Computed values

Task: estimate the HSE06 hybrid DFT result for NaMnVF6 (space group P42nm).
Answer: magnetic moment per atom 0.8 μB per atom